Compound; Symmetry; Theory; Slope of wavenumber versus pressure for the highest mode at the Brillouin zone centre [cm⁻¹ per GPa]; Gruneisen parameter of the highest-frequency Gamma-point phonon; Pressure coefficient of the highest-frequency Raman mode [cm⁻¹ per GPa]; Lowest Grüneisen coefficient of Brillouin-zone-centre vibrations with frequencies exceeding 50 cm⁻¹; Bulk modulus K under hydrostatic loading [GPa]; Frequency of the highest optical mode at q = 0 neglecting LO–TO splitting [1/cm]
La2SiP; Cmcm; DFT-LDA; 6.66; 1.60; 6.66; -0.53; 76; 315